{"compound": "Y2FeGa6", "space_group": "Fm-3m", "system": "(111) surface, 9.9 Å film", "method": "HSE06", "density of electronic states g(E) within roughly 0.2 eV on either side of the Fermi level [states/eV per atom]": 0.340, "largest local magnetic moment (spin contribution) [μB]": 2.827}
{"compound": "body-centered tetragonal Ga (110) surface", "system": "18.0 Å slab", "method": "HSE06", "density of electronic states g(E) within roughly 0.2 eV on either side of the Fermi level [states/eV per atom]": 0.335}
{"compound": "AuBa₂Sr₆ (111) surface", "space_group": "Fm-3m", "system": "14.1 Å slab", "method": "r2SCAN+SOC", "remark": "doubtful", "density of electronic states g(E) within roughly 0.2 eV on either side of the Fermi level [states/eV per atom]": 1.258}
{"compound": "In₆LaY₂ (10-10) surface", "space_group": "P6/mmm", "system": "14.7 Å slab", "method": "r2SCAN", "remark": "doubtful", "density of electronic states g(E) within roughly 0.2 eV on either side of the Fermi level [states/eV per atom]": 0.551}
{"compound": "MgSc6Cu5", "space_group": "Cmmm", "system": "(010) surface, 20.8 Å film", "method": "r2SCAN", "density of electronic states g(E) within roughly 0.2 eV on either side of the Fermi level [states/eV per atom]": 0.710}
{"compound": "Ag₂CaF₈Zn (010) surface", "space_group": "C2/m", "system": "10.3 Å slab", "method": "LDA", "density of electronic states g(E) within roughly 0.2 eV on either side of the Fermi level [states/eV per atom]": 0.550}
{"compound": "Au₄HfSc (010) surface", "space_group": "C2/m", "system": "3.5 Å slab", "method": "r2SCAN+SOC", "density of electronic states g(E) within roughly 0.2 eV on either side of the Fermi level [states/eV per atom]": 0.697}
{"compound": "Ir4CoAl5", "space_group": "P4/mmm", "system": "(110) surface, 4.2 Å film", "method": "HSE06", "density of electronic states g(E) within roughly 0.2 eV on either side of the Fermi level [states/eV per atom]": 0.394, "spin polarisation in the vicinity of the Fermi level [%]": 6.29, "largest local magnetic moment (spin contribution) [μB]": 1.728}
{"compound": "CCo₄Ga₂Mn₂", "space_group": "I4/mmm", "method": "r2SCAN", "remark": "doubtful: it relaxed to a cell whose proportions differ from the given one's by over 8%", "density of electronic states g(E) within roughly 0.2 eV on either side of the Fermi level [states/eV per atom]": 0.210, "spin polarisation in the vicinity of the Fermi level [%]": 75.69, "Voigt–Reuss–Hill shear modulus [GPa]": 97.19, "Hill-averaged Young's modulus [GPa]": 250.7, "C11 [GPa]": 295.2, "C12 [GPa]": 148.1}
{"compound": "Co₃FeGa₂ (110) surface", "space_group": "P4/mmm", "system": "8.0 Å slab", "method": "HSE12s", "remark": "doubtful: the cells may be in different spin or electronic states, so their differences needn't come from the stated change", "density of electronic states g(E) within roughly 0.2 eV on either side of the Fermi level [states/eV per atom]": 0.231, "spin polarisation in the vicinity of the Fermi level [%]": -11.59}
{"compound": "IrO₃ (11-20) surface", "space_group": "R-3c", "system": "4.8 Å slab", "method": "vdW-DF2", "density of electronic states g(E) within roughly 0.2 eV on either side of the Fermi level [states/eV per atom]": 0.466}
{"compound": "C₂CoPu", "space_group": "Amm2", "method": "HSEsol", "density of electronic states g(E) within roughly 0.2 eV on either side of the Fermi level [states/eV per atom]": 0.077, "spin polarisation in the vicinity of the Fermi level [%]": 78.88, "largest local magnetic moment (spin contribution) [μB]": 4.519}
{"compound": "Ga₄Rh₅Ta", "space_group": "P4/mmm", "method": "HSEsol", "density of electronic states g(E) within roughly 0.2 eV on either side of the Fermi level [states/eV per atom]": 0.233}
{"compound": "Ag₂Ba₃Mg (110) surface", "space_group": "P4/mmm", "system": "5.7 Å slab", "method": "HISS", "density of electronic states g(E) within roughly 0.2 eV on either side of the Fermi level [states/eV per atom]": 0.822}
{"compound": "C₂TiV₂", "space_group": "Immm", "method": "LDA", "density of electronic states g(E) within roughly 0.2 eV on either side of the Fermi level [states/eV per atom]": 0.401}
{"compound": "CuIr₂Nb (100) surface", "space_group": "I4/mmm", "system": "5.9 Å slab", "method": "HSE06", "density of electronic states g(E) within roughly 0.2 eV on either side of the Fermi level [states/eV per atom]": 0.675}
{"compound": "Ni₃Ta", "system": "(0001) thin film, t ≈ 13 Å, outermost Ni atoms replaced with Cu", "method": "HSE06", "density of electronic states g(E) within roughly 0.2 eV on either side of the Fermi level [states/eV per atom]": 0.654}
{"compound": "Cr₂Rh₃Zn (110) surface", "space_group": "P4/mmm", "system": "4.2 Å slab", "method": "PBEsol", "density of electronic states g(E) within roughly 0.2 eV on either side of the Fermi level [states/eV per atom]": 1.288, "spin polarisation in the vicinity of the Fermi level [%]": 47.08, "largest local magnetic moment (spin contribution) [μB]": 2.209}
{"compound": "Co₄NiPd (11-20) surface", "space_group": "P3m1", "system": "3.8 Å slab", "method": "PBEsol", "density of electronic states g(E) within roughly 0.2 eV on either side of the Fermi level [states/eV per atom]": 1.334, "spin polarisation in the vicinity of the Fermi level [%]": -71.39, "largest local magnetic moment (spin contribution) [μB]": 1.996}
{"compound": "AgCuLaY (110) surface", "space_group": "F-43m", "system": "10.2 Å slab", "method": "r2SCAN", "density of electronic states g(E) within roughly 0.2 eV on either side of the Fermi level [states/eV per atom]": 0.912}
{"compound": "TeY₅", "system": "(110) thin film, t ≈ 13 Å, outermost Y atoms replaced with La", "method": "PBEsol", "density of electronic states g(E) within roughly 0.2 eV on either side of the Fermi level [states/eV per atom]": 1.457}
{"compound": "BaSr₂Zn", "system": "(110) thin film, slab thickness of about 8 Å, indexed in the ordered cell, Ba atoms nearest the surface replaced with Ca", "method": "r2SCAN", "remark": "doubtful", "density of electronic states g(E) within roughly 0.2 eV on either side of the Fermi level [states/eV per atom]": 1.148}
{"compound": "AlBaCu₂", "system": "(10-10) thin film, around 7 Å in thickness, indices relative to the ordered structure's axes", "method": "HSE06", "density of electronic states g(E) within roughly 0.2 eV on either side of the Fermi level [states/eV per atom]": 0.442}
{"compound": "As₂BaIr₂ (100) surface", "space_group": "I4/mmm", "system": "6.1 Å slab", "method": "r2SCAN", "density of electronic states g(E) within roughly 0.2 eV on either side of the Fermi level [states/eV per atom]": 0.454}